[GGA-PBE] InGa₂AlP₄ (Cm): cell volume per atom = 22.2 Å3/atom
[LDA (VWN)] hexagonal diamond (C), under 8 GPa pressure: hole effective mass mh* harmonically averaged over directions = 0.461 m_0 [measured: C (diamond, Fd-3m) at ambient pressure: hole mass = 0.75 m_e (300 K, density-of-states)]
[PBE+D3(BJ)] ScAlSe₂Te (R3m): hole effective mass mh* harmonically averaged over directions = 0.396 m_0
[PET-OMat-S (machine-learned potential)] Pt₄GeSi₃ (Pm), +2.4% [100] uniaxial strain: strain-induced change in total energy = 2.391 meV per atom, uniaxial stress (tension positive) = 1.968 GPa
[PBE+D3] Sn4S5Se3 (Cm), Cm order with 33% unlike pairs (remark: doubtful: it includes the strain energy of another functional's geometry): ΔEf = -0.44 eV/atom
[GGA-PBE] SrZnO₂ (P3m1), under 0.5 GPa pressure: bulk elastic modulus = 74 GPa
[PET-OMat-S (machine-learned potential)] Fe2Mn2Ni (I4mm) (remark: not the ground state): shear modulus (VRH average) = 58.26 GPa, E_VRH = 151.3 GPa, elastic constant C11 = 170.0 GPa, elastic constant C12 = 100.9 GPa, elastic constant C13 = 110.1 GPa, elastic constant C33 = 144.3 GPa
[DFT-LDA] Ni₃Cu₃Sn₂ (R3̄m) (remark: doubtful: it includes the strain energy of another functional's geometry): ΔEf = -0.06 eV/atom
[MACE-MPA-0 (machine-learned potential)] LaAg₂In (Fm3̄m), +2.25% (110) biaxial strain: strain-induced change in total energy = 5.113 meV per atom, mean in-plane stress σ∥ (positive = tensile) = 1.456 GPa
[PET-OMAD-S (machine-learned potential)] rutile-type IrO₂, +2% [001] uniaxial strain: strain-induced change in total energy = 6.652 meV per atom, uniaxial stress (tension positive) = 9.984 GPa
[r2SCAN meta-GGA] TeMoO₆ (P4/mmm), under 7.5 GPa pressure: cell volume per atom = 13.0 Å3/atom
[GGA-PBEsol] Pt₂AgCu₃ (Pm): calculated band gap = 0.00 eV